[PET-OMat-S (machine-learned potential)] Au2Cu3InSn6 (R-3): E_form = -0.1 eV per atom
[HSE06 hybrid DFT] Ti4AgIn3 (Fmmm), Zn-on-In substitution (Zn_In) (next to 4 Ag and 8 Ti), 1 out of 12 (remark: doubtful: it includes the strain energy of another functional's geometry): substitution energy E_sub = 0.5 eV
[HSE06 hybrid DFT] GeSb4Se7 (P-3m1), Te-on-Se substitution (Te_Se) (site 3 of 4), 1 out of 28: calculated widest band gap in the vicinity of the Fermi level = 0.383 eV, calculated highest occupied to lowest unoccupied eigenvalue gap = 0.383 eV
[DFT-LDA] ZnCd3Te4 (P-43m) (remark: doubtful: it includes the strain energy of another functional's geometry): E_form = -0.3 eV per atom
[rSCAN] CuAl5 (P-3m1), Ge-on-Al substitution (Ge_Al) (site 3 of 3), 1 out of 20: electronic DOS in a window of about ±0.4 eV centered on the Fermi energy = 0.365 states/eV per atom
[DFT (PBEsol)] Ca5Ge3 (I4/mcm), neutral Ca vacancy (4-fold site), 32-atom cell, Ge-rich: formation energy E_f = 1.1 eV
[r2SCAN+rVV10] Li2MnSnSe4 (I-4): maximum site-projected spin moment = 4.413 Bohr magnetons
[r2SCAN meta-GGA] Ni5Cu2Ga (I4/mmm): electronic DOS in a window of about ±0.4 eV centered on the Fermi energy = 0.710 states/eV per atom, spin polarization ratio near the Fermi energy = -42.40 %, maximum site-projected spin moment = 0.548 Bohr magnetons
[rMS-RPBEl] CoNiPt2 (P4/mmm): net magnetic moment μ = 0.9 Bohr magnetons per atom
[HSE06 hybrid DFT] TiNbGaAl (Pmmm), Mn substituting for Ti, 1 in 8: electronic DOS in a window of about ±0.4 eV centered on the Fermi energy = 0.411 states/eV per atom, spin polarization ratio near the Fermi energy = -5.90 %, net spin magnetisation per cell = 4.773 Bohr magnetons, maximum site-projected spin moment = 4.131 Bohr magnetons
[HSE06 hybrid DFT] Zr2PdSb3 (P-4m2): electronic DOS in a window of about ±0.4 eV centered on the Fermi energy = 0.391 states/eV per atom
[DFT (PBEsol)] YbBr2 (Pnnm), (010) face, 16.9 Å thick layer (remark: doubtful: two programs disagree under PBEsol; 4f levels left out): ionization energy = 7.4 eV